We ran HSE on Pt on La's site in hexagonal La2O3 in P-3m1 (remark: a further charge may be stable) and found that its lowest stable defect charge state is -3 e.
We ran HISS + one-dimensional multiphonon theory with HSE06 coupling on antimony on the gallium site in zincblende GaSb (N↑ − N↓ equivalent to 0 μB at q = +2 and 1 μB at q = +1) (remark: other routes probably dominate; depends on where the coupling is taken; such values missed their lab check badly, and real capture can be far faster) and found that its hole capture cross section by direct multiphonon emission at 300 K for the defect in charge state +1 is 4e-23 cm².
When the reaction of the HF₂⁻ anion with InF₂(H₂O)–NHIn(OH)₂(H₂O) (model compound for InN) that cleaves the In–N linkage in water (plus 3 explicit H2O, etchant conc. 1 M, route beginning with attachment of the incoming group to the metal) is calculated with ωB97M-V/SMD//B3LYP-D4 (remark: this method missed its lab check; includes the metal's uptake of water; the metal may hold too few waters; forms with a further bridge, which can be much lower, were left out), the E_el(reactant complex) − E_el(separated reactants) is -156.6 kJ/mol, the ΔE_TS1 for In–F bond formation and In–O bond cleavage vs. separated reactants is -130.9 kJ/mol, the E_el(intermediate) − E_el(separated reactants) with the bond intact and a new non-H2O ligand on the metal is -173.3 kJ/mol, the electronic energy ΔE_el of the second TS (H transfer with rupture of the In–N bond) referenced to the infinitely separated reactants is -96.0 kJ/mol and the product complex (PC) electronic energy relative to infinitely separated reactants is -166.9 kJ/mol.
We ran r²SCAN on a nitrogen dopant on an oxygen site paired with a lithium dopant on a magnesium site in rocksalt MgO (charge +3, Cs symmetry, local vibrational mode: the 2nd highest of 3, an asymmetric O-N-O stretch) and found that its fractional contribution of the defect's nitrogen atom to the kinetic energy of the mode is 0.53, its fraction of the mode's kinetic energy on an O atom 1.38 Å from the defect's N (larger fraction of 2 such atoms) is 0.17, its kinetic energy distribution (KED) fraction for the more weakly contributing of 2 O atoms located 1.38 Å from the defect N is 0.17, its fractional contribution of the defect's lithium atom to the kinetic energy of the mode is 0.02 and its angle of the mode eigenvector to a ⟨110⟩ axis at the defect's nitrogen atom is 0 degrees.
When gaseous Sc(SMe)3 (name: tris(methanethiolato)scandium) is calculated with binary-encounter-Bethe (BEB) theory on G0W0 levels//ωB97X-D3(BJ) (remark: not checked against measurements), the total EI cross section (70 eV) is 25.9 Å², the total EI cross section (100 eV) is 24.4 Å², the total EI cross section (200 eV) is 18.5 Å², the total EI cross section (500 eV) is 10.5 Å² and the total EI cross section (1000 eV) is 6.29 Å².
When an O atom (bonded to 3 Ga at 1.84 to 1.93 Å) in a-In–Ga–Zn–O with cation ratio In:Ga:Zn = 1:3:6 (non-defective cell, melt-quench realization 6) is calculated with HSE06 on r2SCAN geometries (remark: such values missed their lab check; a learned potential made the glass), the ¹⁷O quadrupolar coupling constant C_Q is 5.05 MHz.
We ran ωB97M-V/C-PCM//B3LYP-D4 on the aqueous cleavage of the Si-Si bond of SiH2(SiH3)-SiH3 (a cluster model of silicon) by HF2⁻ (2 further explicit waters, etchant at 1 mol/L, an alternative to the lowest path found, associative path) (remark: this method missed its lab check) and found that its Gibbs energy of activation at 25 °C taken as the largest increase from the reactants or any preceding minimum is 108.1 kJ/mol.
When one Kr atom in amorphous Ga₂O₃ network (most favorable site in one cell, center to nearest glass atom 2.38 Å before insertion, shortest contact after insertion 2.68 Å for Kr–O) is calculated with PBE0-D3(BJ) on r2SCAN+rVV10 geometries (remark: not checked against measurements; a learned potential made the glass), the binding energy of the dissolved species in the host (free gas as zero, negative if bound) is 1.25 eV.
When an ordered monolayer of the phosphonic acid C10H6F17O3P (R-PO(OH)2 → RPO3H* + ½ H2, R = 1H,1H,2H,2H-perfluorodecyl) on bare WC(0001), ending in W (Γ = 3.42 molecules nm⁻², 1/cell) is calculated with optB88-vdW on rev-vdW-DF2 geometries (remark: not checked against measurements; noisy by about 0.05 eV), the bare-substrate work function is 5.07 eV.
When the P21/c monoclinic phase of Hf₀.₅Zr₀.₅O₂ with Sr dopants at 3.12% of cation sites and charge-neutralizing O vacancies at 1.56% of sites (in-plane lattice fixed to the polar phase's (111) plane at -1% biaxial strain, most stable orientation of this phase, one Zr₁₆Hf₁₅SrO₆₃ special quasirandom structure) is calculated with HSE06 on r2SCAN+rVV10 geometries (remark: not checked against measurements; the monoclinic phase is strongly distorted), the shift of the highest occupied level from its position in the polar Pca2_1 film, using anion alignment is -0.02 eV and the ΔE_C relative to the polar Pca21 film (aligned at the anions) is 0.22 eV.
When the elementary step HCOOH* ⟶ CHOH* + O* on an Ir(111) surface precovered with hexafluoroacetylacetonate at 1.9 nm⁻² (1.61 nm² cell, hfac: hexafluoroacetylacetonate) is calculated with harmonic transition-state theory on optB88-vdW//rev-vdW-DF2 (remark: the same calculation in rev-vdW-DF2 missed its lab check on clean surfaces' barriers; any barrier to entering the layer is left out), the log₁₀ of the reaction probability per gas-surface collision at 300 °C, without blocking by the layer is -6.5.
We ran r²SCAN on interfacial Zr in the Cu(111)/TaN(111) coincidence cell (rocksalt TaN terminated by Ta) (preferred site, area per solute 0.72 nm², surface cell ratio 13:9, relative rotation 13.9°, residual TaN strain -2.3% / -2.3%) (remark: an idealized interface, with no sites tried inside the TaN; the partner has distorted) and found that its shortest Zr-Cu distance from the solute is 2.58 angstrom, its Bader charge of solute Zr is 1.51 e, its on-site moment of the Zr solute by Hirshfeld population analysis is 0.00 Bohr magnetons and its Voronoi atomic volume of segregated Zr is 13.2 Å³.